First-principles data

| compound | symmetry | system | functional | remark | result |
|---|---|---|---|---|---|
| the reaction CH3OH* → CH2OH* + H* on Rh(211) precovered with 1.7 (MeCp) per nm² | - | 1.78 nm² cell | harmonic transition-state theory on r2SCAN+rVV10//rev-vdW-DF2 | the same calculation in rev-vdW-DF2 missed its lab check on clean surfaces' barriers; the layer has a lower arrangement that the search missed; the slab's lower magnetic state isn't used | log10 of the forward rate constant in s⁻¹ (200 °C) 7.9; log10 of the forward rate constant in s⁻¹ (300 °C) 8.6; log10 of the forward rate constant in s⁻¹ (400 °C) 9.1; log10 of the backward rate constant in s⁻¹ (300 °C, per site at unit coverages) 4.4 |
| non-crystalline SiC hydrogenated to 42 at.% H (cell formula Si40C44H60) | - | reaction Si-CH3 + H2S → Si-SH + CH4 of one molecule with one Si-CH3 bond, attack at Si in 4-fold C coordination, breaking a typical 1.88 Å bond to C, which has 3 H and 1 Si nearest neighbors and bond angles of 106°, 108° and 120° with that bond | PBE0-D3(BJ) on r2SCAN+rVV10 geometries | barely checked against measurements; the glass is a bond-switching model; probably about 0.2 eV too low, to judge by coupled cluster on molecules | transition-state energy (relative to the free gas and the empty glass) 2.03 eV; activation barrier (from the molecule's lowest state beside the bond) 1.75 eV |
| aqueous-phase scission of the aluminum–arsenic bond in AlCl2(H2O)-AsH2 (a molecular model for AlAs) by HBr | - | 3 additional explicit water molecules, 1 M preassociated etchant, direct pathway without adduct formation | PBE0-D3(BJ)/SMD//B3LYP-D4 | this method missed its lab check; includes the metal's uptake of water; the metal may hold too few waters | Gibbs energy of the reactant complex relative to the separated reactants (25 °C) 0.4 kJ/mol; Gibbs energy of the first transition state relative to the separated reactants (H transfer, 25 °C) 12.8 kJ/mol; Gibbs energy of the intermediate relative to the separated reactants (with the bond whole and no new group other than water on the metal, 25 °C) -66.5 kJ/mol; Gibbs energy of the second transition state relative to the separated reactants (Al-Br forms and Al-As breaks, 25 °C) -22.4 kJ/mol; Gibbs energy of the product complex relative to the separated reactants (25 °C) -55.2 kJ/mol |
| W(110) surface carrying 14.2 adsorbed bromine atoms per nm², with no termination before adsorption | - | removal of one surface atom as WBr3(g), periodic surface cell, 0.85 nm² in area | r2SCAN+rVV10 | not checked against measurements; a rebuilt layer, which a real surface needn't reach; an upper bound | removal energy (at the easiest site found, with any ligands taken from the surface) 1.14 eV |
| ordered Mg0.75Cd0.25Te | P-43m | B incorporated on the Te sublattice, ordered alloy, at the chemical-potential limit that minimizes the defect formation energy, μ_B = -0.04 eV and μ_Te = -1.03 eV referenced to the elements | r2SCAN+rVV10 with HSE06 band edges | not checked against measurements | formation energy with Fermi level in mid gap 4.95 eV |
| C-type O3Y2 | - | Al–O complex (Al_Y–O_i), charge state 0, C1 symmetry | PBEsol at r2SCAN's lattice | - | bond length O-O (at the defect) 1.479 Å; mean distance from Al to 2 O neighbours (for the defect's Al) 1.873 Å |
| Au_Ti substitutional defect in amorphous Ti42C17N41 | - | unweighted average over sites | RPBE on r2SCAN geometries | not checked against measurements; a learned potential made the glass; some hops differ from the host atom's; some hops don't start from their lowest state; only 2 sites gave a value; sites were chosen for an easy hop of the host's atom | binding energy to a neighbouring Ti vacancy (positive if they attract) 0.14 eV |
| In-doped layered hexagonal GaN (16.7% of cation sites, layers held flat) | - | -2% biaxial strain relative to the wurtzite phase's (0001) plane, one Ga40In8N48 SQS cell | LDA | not checked against measurements | energy relative to the wurtzite film 647.8 meV per formula unit |
| adsorbed CH2OH on Mo(321) with preadsorbed I at 6.3 atoms/nm² | - | slab area 1.11 × 10⁻¹⁴ cm² per cell | r2SCAN+rVV10//rev-vdW-DF2 | the same calculation in rev-vdW-DF2 missed its lab check on clean surfaces | formation energy (against CH4(g), H2O(g) and H2(g)) 1.03 eV; change in adsorption energy from the clean surface (positive if weaker) 0.79 eV |
| O vacancy with added Cl near the amorphous HfO2/amorphous InGaZnO4 interface | - | at a depth of 5.7 Å in amorphous HfO2 from interface 1 | r²SCAN | one site in one model; the passivant doesn't stay bonded at the defect; includes a wider rearrangement of the stack; its depth differs with its charge; the same calculation in HSE06 missed its lab check | transition level above valence band of amorphous InGaZnO4 (+3/+1) 0.71 eV |
| F-terminated amorphous Al2O3 (7.2 F nm⁻²) | - | surface Al atom (bonded to 2 F and O, and to Cl of the adsorbate; 0.2 Å above the adsorbate-free surface's top heavy atom) beside reacted SiHCl3 (split into Cl2HSi (on O) and Cl (on Al)), surface coverage 0.90 nm⁻² | HSE06 ΔSCF on r2SCAN+rVV10 geometries | its lab check passed, but had no case like this; one small patch, and a learned potential made the glass; the surface is metastable, as it has a lower form; other products may be lower | core-level Al 2p3/2 binding-energy shift (relative to the substrate's own line) -0.35 eV |
| diamond-cubic Ge | - | N–O complex (N_Ge–O_i), net spin moment: 0 μB for charge +1, 1 μB for charge 0 | r²SCAN | depends on the cell's size; this method missed its lab check | transition level above valence band (+1/0) 0.04 eV; transition level below conduction band (+1/0) 0.40 eV |
| the gas-phase dissociative ionization e⁻ + Co(C2Me2)(CO)2(NO) → Co(CO)2(NO) + MeC≡CMe⁺ + 2 e⁻ | - | C2Me2: 2-butyne | B2GP-PLYP-D3(BJ)//ωB97X-D3(BJ) | not checked against measurements | thermochemical threshold energy at 0 K 10.50 eV |
| substitutional Ag at the Mo site 4.6 Å below the Si-terminated (10-11) surface of hexagonal MoSi2 | - | - | rev-vdW-DF2 | - | height of Ag above the clean surface's top atoms -4.55 Å; displacement of Ag from the lattice site 0.04 Å; distance from Ag to the nearest Si 2.62 Å; distance from Ag to the nearest Mo 3.10 Å; Bader charge of Ag -0.25 e; largest displacement of a host atom 0.25 Å |
| [Rh(C2O4)(H2O)4]+ in aqueous media | - | octahedral, singlet, ligand bound by 2 carboxyl O; ligand, in any protonation state: oxalate | ωB97M-V/SMD//B3LYP-D4 with 12 explicit outer waters | - | total intrinsic atomic orbital charge on the outer waters 0.58 e |
| HfSi2 | Cmcm | free-standing 0.41 nm diameter [001] nanowire, 3 atoms per repeat, as HfSi2 | r²SCAN | magnetic here, unlike the bulk, perhaps spuriously | mean change in bond length on relaxing from the ideal cut -8.4 %; largest distance between nuclei across the wire 2.7 Å |